Calculated properties

SG4 predicts that the V_Pd[0] defect (site 2 of 4) in In2 La1 Pd9 [P4/mmm] (24-atom supercell, elemental reference states) (remark: doubtful: it includes the strain energy of another functional's geometry) has an E_form of 1.49 eV.
PBEsol gives the (100) surface plane of Nb1 Ru2 Ta2 W1 [Cmmm] (6.7 Å thick) a work function Φ of 4.71 eV.
LDA predicts that the (100) surface plane of Pb4 Sn1 Te5 [I4/mmm] (4.5 Å thick) (remark: doubtful: it includes the strain energy of another functional's geometry) has a γ_surf of 0.31 J m⁻².
PBEsol gives the V_H[0] defect (site 1 of 2) in H2 Hf1 Se1 [R3m] (32 atoms per supercell) (remark: doubtful) a M_tot per cell of 0.110 μ_B and a maximum atom-resolved spin moment of 0.007 μ_B.
LDA predicts that the (010) surface of Fe5Ga [C2/m] (8.0 Å film) has a magnetization M of 1.95 μB per atom.
r2SCAN predicts that Fe3 Ru1 Zn12 [Amm2] (remark: not the ground state) has an average DOS within approximately ±0.4 eV of the Fermi level of 0.397 states/eV per atom, an electron spin polarization in an energy window around EF of -32.74 % and a maximum atom-resolved spin moment of 2.441 μ_B.
PBE0@PBE gives a neutral Bi-on-Sb antisite in a sheet of BiSbTe3 (20-atom cell) a CBM depth below vacuum of 3.94 eV.
r2SCAN gives the Te_S[0] defect in S1 Se1 Te2 Zn4 [I-4] (32-atom supercell, elemental reference states) an E_form of 0.94 eV.
r2SCAN gives a (001) surface slab of Cu4 Pt1 (approximately 7 Å thick) a work function Φ of 4.80 eV.
HSE06 predicts that the (001) surface plane of La1 Zr8 [I4/mmm] (6.8 Å thick) has a work function Φ of 3.35 eV.
PBEsol+DMFT gives the (100) surface plane of Co1 Cu2 Pt1 [I-4m2] (3.7 Å thick) a highest long-lived on-site d-electron moment in the paramagnetic (PM) phase of 1.867 μ_B and a largest equal-time local magnetic moment of any d shell of 1.969 μ_B.
LDA gives the (001) surface plane of As1 Pd4 [P-421c] (11.3 Å thick) a work function Φ of 5.10 eV.
PBEsol gives the (100) surface plane of Al1 As4 In4 P1 [I-4m2] (4.2 Å thick) a CBM depth below vacuum of 3.68 eV.
HSEsol gives Ca1 Cd1 I4 [C2/m] a computed energy gap of 3.28 eV.
PBEsol predicts that a (110) film of Y5RuCu4 (about 7 Å thick) has an average DOS within approximately ±0.2 eV of the Fermi level of 0.841 states/eV per atom.
PBEsol+D3(BJ) gives the Sn_N defect in Ag3 N1 O3 Se1 [R3c] (sublattice concentration 1/4) (remark: doubtful: it includes the strain energy of another functional's geometry) an energy of substitution of -0.43 eV.
PBEsol predicts that Br2 Cl4 Fr2 Po1 [I4/mmm] has a harmonic mean of the directional hole effective masses of 1.921 mₑ, a G_Hill of 5.83 GPa, an E_VRH of 14.79 GPa, an elastic constant C11 of 19.10 GPa and an elastic constant C12 of 5.29 GPa.
PBEsol gives the (100) surface plane of Fe3 Ni1 Pt2 [C2/m] (19.2 Å thick) a work function Φ of 5.19 eV.
r2SCAN gives the (10-10) surface plane of Cu2 Si1 [P-62m] (15.9 Å thick) an average DOS within approximately ±0.2 eV of the Fermi level of 0.266 states/eV per atom.
HSE06 gives LaHfGe3 [P63/mmc] an average DOS within approximately ±0.2 eV of the Fermi level of 0.191 states/eV per atom.
LDA gives Pb3 S2 Se1 [C2/c] (remark: doubtful) an average electron effective mass of 0.13 mₑ.
LDA gives the S_Te defect (site 3 of 5) in Bi2 Sb2 Se1 Te5 [Cm] (sublattice concentration 1/15) a computed E_LUMO − E_HOMO of 0.138 eV.
PBEsol predicts that the Pt_Al[0] defect in Al1 Cu3 Pt1 [R3m] (35 atoms per supercell) has an average DOS within approximately ±0.4 eV of the Fermi level of 0.366 states/eV per atom.
HSE06 predicts that the Bi_Ti defect (11-fold site) in Sn1 Ti2 [P63/mmc] (sublattice concentration 1/24) has an energy of substitution of 3.34 eV.